Simulation summary

crystal & space group & system & method & remark & result \\
\hline
AlGa5N5As & P3m1 & - & HSE06 & - & density of states N(E) averaged over approximately E_F ± 0.4 eV 0.050 states/eV per atom \\
BaNbP2O8 & P-3m1 & - & r2SCAN & doubtful: a missing or small moment may come from starting with too little spin, or none & density of states N(E) averaged over approximately E_F ± 0.4 eV 0.383 states/eV per atom \\
BaNiSi & P2_13 & with the lattice vectors of BaPdSi & OFR2 & - & density of states N(E) averaged over approximately E_F ± 0.4 eV 0.434 states/eV per atom \\
Ti2Co5NiAl4 & I4/mmm & +0.5% uniaxial strain along [001] & HISS & doubtful: the cells may differ in a second way, such as a distortion that only some of them made, so their differences needn't come from the stated change & density of states N(E) averaged over approximately E_F ± 0.4 eV 0.356 states/eV per atom; strain energy per atom -6.161 meV/atom; uniaxial stress (+ tensile, − compressive) -7.092 GPa \\